First-principles data

AuCdCsS2 (space group Cmme)
functional: r2SCAN
shear modulus μ: 8 GPa
modulus of elasticity in tension: 21 GPa

MnW7Ta24 (space group Fmmm)
functional: r2SCAN
shear modulus μ: 77 GPa
modulus of elasticity in tension: 208 GPa

B2 InPd
functional: r2SCAN
shear modulus μ: 35 GPa
modulus of elasticity in tension: 97 GPa

BaSr3O4 (space group Pm-3m)
functional: r2SCAN
shear modulus μ: 52 GPa
modulus of elasticity in tension: 130 GPa

GeSe3 (space group P21/m)
functional: r²SCAN+rVV10
shear modulus μ: 19 GPa
modulus of elasticity in tension: 45 GPa
expt.: GeSe3 (amorphous): shear modulus 8.61 GPa (derived from Young's modulus and Poisson's ratio), Young's modulus 21.36 GPa

Al3TaTi4 (space group I4/mcm)
functional: r2SCAN
shear modulus μ: 61 GPa
modulus of elasticity in tension: 158 GPa

Ti3C2Sb (space group P63/mmc)
functional: r2SCAN
shear modulus μ: 97 GPa
modulus of elasticity in tension: 245 GPa

Na3AsSe3 (space group P213)
functional: r2SCAN
shear modulus μ: 11 GPa
modulus of elasticity in tension: 29 GPa

Rh4NaAs3 (space group P4/mmm)
functional: r2SCAN
shear modulus μ: 58 GPa
modulus of elasticity in tension: 151 GPa

Mo4Lu2O15 (space group P21/c)
functional: r²SCAN+U
shear modulus μ: 32 GPa
modulus of elasticity in tension: 79 GPa

TiGeTe6 (space group C2/m)
functional: r²SCAN+rVV10
shear modulus μ: 16 GPa
modulus of elasticity in tension: 39 GPa

Sc4BiTe3 (space group I4/mmm)
functional: r2SCAN
shear modulus μ: 35 GPa
modulus of elasticity in tension: 89 GPa